Calculated properties

Crystal; System; Method; Remark; Result
pristine (100) surface of TiN; "reaction [CH3O]* + HfCl4 → Cl* + [CH3O]HfCl3 at a full inhibitor layer of trimethoxy(propyl)silane (bound by Si(nPr)(OMe)3 → SiC5H13O2* + CH3O*; 1.7 per nm²), 1.78 nm² cell, gas at 10 Pa"; transition-state theory on rev-vdW-DF2//r²SCAN+rVV10; "not checked against measurements; from a constrained structure, not a true saddle; its electronic state is in doubt; the top may be a constrained point on the way into the layer; with estimated vibrations"; log10(k/s⁻¹) from the adsorbed state at 250 °C 9.3
the gas-phase reaction GaMe2(OiPr) + NH3 → GaMe(NH2)(OiPr) + CH4; -; PBE0-D3(BJ); not checked against measurements; "reaction enthalpy at 298 K -47.4 kJ mol⁻¹; ΔrS(298 K, 1 bar) -5 J/(mol K)"
reaction Ir(EtCp)(CO)2* → Ir(EtCp)(CO)* + CO* on Ir(111); -; rev-vdW-DF2; this method puts whole depositions too far uphill; ΔE of reaction with adsorbates at infinite separation -0.57 eV
reaction CuCl* → Cu* + Cl* on Al-terminated θ-CuAl2(001) precovered with 21.9 Cu per nm²; 1.46 nm² cell; optB88-vdW//rev-vdW-DF2; "the same calculation in rev-vdW-DF2 missed its lab check on clean surfaces' barriers; the layer has a lower arrangement that the search missed; the surface itself rearranges; the layer rearranges into a lower form than its reference; the layer is metastable; no saddle was found on the path; a reactant or product has no intact minimum"; highest energy on the proposed pathway, relative to the vapour-phase reactant -3.11 eV
reaction IrO(OH)(g) → Ir(OH)(g) + O(g); -; CCSD(T)//ωB97X-D3(BJ); "not checked against measurements; some of this molecule's thresholds have a large triples correction; includes a large, rough spin-orbit shift"; dissociation energy at 0 K 6.06 eV
acetylacetone (enol) adsorbed on β-Si3N4(0001) with 6.0 F and 6.0 NH per nm²; coverage 0.67 per nm², intact; rev-vdW-DF2//r²SCAN+rVV10; not checked against measurements; adsorbate binding energy E_b (more negative = stronger binding) -0.49 eV
hydrogen-terminated silicon (111) with one Si-H bond per top-layer atom; etch step (*Si)SiHCl2 + HCl(g) → *SiH + SiHCl3(g) (HCl breaking the last Si-Si back bond), 1.15 nm² cell; rev-vdW-DF2//r²SCAN+rVV10; not checked against measurements; "binding energy of the reactant to the surface (negative if bound) -0.21 eV; ΣE(isolated products) − ΣE(isolated reactants) -0.49 eV; final-state energy relative to the separated reactants (products still adsorbed) -0.75 eV; desorption energy E_des of the volatile product 0.27 eV"
Au_4/Ge(100)-p(2×2), clean, asymmetric dimers; lowest form found, unreacted with the surface; PBEsol; "the same calculation in r2SCAN+rVV10 missed its lab check; may include a change of the surface itself; an atom lies within the surface; rests on an intact structure that is metastable against reacting with the surface; the flat form isn't level"; single-atom removal energy, referenced to an isolated adatom on the surface 0.63 eV
the reaction MoOF* → MoF* + O* on Mo(110) precovered with 8.9 C per nm²; 1.12 nm² cell; optB88-vdW//rev-vdW-DF2; "the same calculation in rev-vdW-DF2 missed its lab check on clean surfaces' barriers; the layer has a lower arrangement that the search missed; the surface itself rearranges; the layer rearranges into a higher form than its reference, and a lower one may exist; may include a further rebuilding of the surface"; transition-state energy relative to that on the clean surface, both referenced to the gas phase -1.29 eV
gas-phase reaction Ru(EtCp)Me(CO)2 + H2 → RuHMe(CO)2 + EtCpH; -; r²SCAN-D4//PBE0-D3(BJ); not checked against measurements; reaction enthalpy at 298 K 219.7 kJ mol⁻¹
NH adsorbed on a bare NiAl(110) slab; coverage 1.08 per nm², intact; vdW-DF2; -; shortest interfacial N-Al bond, adsorbate N to substrate Al 1.90 angstrom
interstitial N2 molecule in a-InGaZnO of composition In:Ga:Zn = 2:1:3; charge 0, as an N2 molecule, with N bonded to no metal, and N bonded to no metal; r²SCAN; a learned potential made the glass; "internuclear separation of the bonded N–N pair 1.094 angstrom; highest harmonic vibrational frequency of the defect atoms (host fixed) 2392 1/cm; average Bader effective charge of the N in question -0.04 e"
surface reaction Al(CH3CH(CH3)O)Cl2(ads) → Al(CH3CH(CH3)O)Cl(ads) + Cl(ads) on Al-terminated γ-TiAl(110); -; optB88-vdW//rev-vdW-DF2; "the same calculation in rev-vdW-DF2 missed its lab check; the top lies below the separated reactants or products"; "activation energy from the adsorbed reactant 0.29 eV; TS energy vs. gas-phase reactant -2.38 eV"
4-atom In cluster on bare NiSi(010), in the setting Pnma, whose b is the shortest axis; lowest form found, unreacted with the surface; r²SCAN+rVV10; "this method missed its lab check; a larger cell may hold a lower, longer shape; the thin slab distorts; the surface is metastable, as it has a lower form"; "per-atom dissociation energy of the supported cluster into isolated adatoms -0.18 eV; single-atom removal energy, referenced to an isolated adatom on the surface -0.50 eV; average binding energy per atom of the supported cluster, free-atom reference (positive = bound) 3.28 eV; binding energy relative to separate adsorbed clusters of 2 and 2 atoms (positive if bound) -0.47 eV"
α-aluminium oxide; H_i–C_O, charge +3, atom: Al with 5 O at 1.79 to 1.92 Å and 1 H at 1.82 Å, 1.8 Å from the defect; r²SCAN; -; "ground-state Bader charge of Al 2.50 e; Δq_Bader(Al) relative to the pristine bulk -0.01 e"
perovskite PbTiO3; (001) film at -3% biaxial strain, space group P4mm, pseudocubic axes a ≤ b; LDA; "not checked against measurements; functionals give different forms of the perovskite cell"; "mean Ti polar displacement along the a axis 0.000 angstrom; site-averaged Ti polar displacement δ_b 0.000 angstrom; average Ti polar off-centering along c 0.355 angstrom"